Within r²SCAN on HSE06 geometries, Ti on Hf's site next to Y on Zr's site in HfZrO4 (space group Pc) (polar orthorhombic phase, Hf and Zr in alternate (001) planes, charge 0, spin 1/2, about C1 symmetry, nucleus: O with 1 Ti at 2.03 Å, 1 Hf at 2.11 Å, 1 O at 2.23 Å and 1 Y at 2.38 Å, with the most spin) (remark: a lower, rearranged state exists; in a test radical the isotropic part was over 25% off the all-electron value) is found to have an isotropic ¹⁷O hyperfine constant A_iso of -82.0 MHz and a ¹⁷O anisotropic HFCC A_aniso (A∥ = A_iso + 2A_aniso) of -73.9 MHz.
The iron–zinc complex (Fe_Ga–Zn_Ga) in β-gallium(III) oxide (space group C2/m) (charge 0, spin 2, on the Ga site with 4 O at a mean 1.84 Å and the Ga site with 6 O at a mean 2.00 Å, about C1 symmetry, nucleus: O with 2 Ga at 1.85 to 1.86 Å and 1 Fe at 1.92 Å, 1.92 Å from the atom with the most spin) was studied in PBEsol on HSE06 geometries, where its isotropic ¹⁷O hyperfine constant A_iso equals -14.0 MHz, its ¹⁷O anisotropic HFCC A_aniso (A∥ = A_iso + 2A_aniso) equals 2.01 MHz, its quadrupolar coupling constant χ of oxygen-17 equals 5.92 MHz and its atomic spin population (Voronoi partitioning) equals 0.114 electrons.
Within r²SCAN on HSE06 geometries, Tc on Hf's site in monoclinic HfO2 (space group P21/c) (charge -1, spin 1, about C1 symmetry, nucleus: O with 2 Hf at 2.03 to 2.10 Å and 1 Tc at 2.09 Å, 2.09 Å from the atom with the most spin) (remark: in a test radical the isotropic part was over 25% off the all-electron value) is found to have an isotropic ¹⁷O hyperfine constant A_iso of -0.42 MHz and a ¹⁷O anisotropic HFCC A_aniso (A∥ = A_iso + 2A_aniso) of -2.60 MHz.
A bismuth-on-silicon substitution (Bi_Si) in alpha-quartz silicon dioxide (space group P3₂21) (charge 0, spin 1/2, about C1 symmetry, nucleus: O with 1 Si at 1.62 Å and 1 Bi at 2.07 Å, 3.94 Å from the atom with the most spin) was studied in PBEsol on HSE06 geometries, where its isotropic ¹⁷O hyperfine constant A_iso equals -68.4 MHz, its ¹⁷O anisotropic HFCC A_aniso (A∥ = A_iso + 2A_aniso) equals -39.0 MHz, its quadrupolar coupling constant χ of oxygen-17 equals -5.46 MHz and its atomic spin population (Voronoi partitioning) equals 0.236 electrons.
Within PBEsol on HSE06 geometries, P on Si's site next to P on Si's site in HfSiO4 (space group I41/amd) (charge +1, spin 1/2, about C1 symmetry, nucleus: O with 1 P at 1.68 Å and 2 Hf at 2.13 to 2.15 Å, 1.68 Å from the atom with the most spin) (remark: this charge is never the stable one) is found to have an isotropic ¹⁷O hyperfine constant A_iso of -137 MHz, a ¹⁷O anisotropic HFCC A_aniso (A∥ = A_iso + 2A_aniso) of -24.4 MHz, a quadrupolar coupling constant χ of oxygen-17 of -3.90 MHz and an atomic spin population (Voronoi partitioning) of 0.161 electrons.
The germanium–nitrogen complex (Ge_Al–N_O) in corundum (aluminum oxide) (charge -1, spin 1/2, about C1 symmetry, nucleus: O with 3 Al at 1.82 to 1.95 Å and 1 Ge at 2.21 Å, 2.21 Å from the atom with the most spin) was studied in DFT-HSE06 (remark: this charge is never the stable one), where its isotropic ¹⁷O hyperfine constant A_iso equals -55.1 MHz, its ¹⁷O anisotropic HFCC A_aniso (A∥ = A_iso + 2A_aniso) equals -8.84 MHz, its quadrupolar coupling constant χ of oxygen-17 equals 2.37 MHz, its quadrupole asymmetry parameter equals 0.63, its atomic spin population (Voronoi partitioning) equals 0.057 electrons and its s-orbital spin population in the atom's PAW sphere equals 0.006 electrons.
The germanium–vacancy complex (Ge_Zr–V_O) in baddeleyite (zirconium dioxide) (charge +1, spin 1/2, on the O site with 3 Zr at a mean 2.09 Å, about C1 symmetry, nucleus: O with 3 Zr at 2.10 to 2.20 Å, 2.45 Å from the atom with the most spin) was studied in DFT-HSE06 (remark: this charge is never the stable one), where its isotropic ¹⁷O hyperfine constant A_iso equals -23.5 MHz, its ¹⁷O anisotropic HFCC A_aniso (A∥ = A_iso + 2A_aniso) equals -6.33 MHz, its atomic spin population (Voronoi partitioning) equals 0.046 electrons, its s-orbital spin population in the atom's PAW sphere equals 0.003 electrons and its l = 1 component of the spin population in the atom's PAW sphere equals 0.030 electrons.